Task: estimate the HSE06+D3 result for SnS2 (tin disulfide) (space group No. 14).
Answer: average nearest-neighbor distance at the 4-coordinate Sn site 2.403 angstrom

Q: What does DFT-r2SCAN give for Pb2SnZnSe4 (space group No. 6)?
A: The average nearest-neighbor distance at the 4-coordinate Sn site is 2.897 angstrom.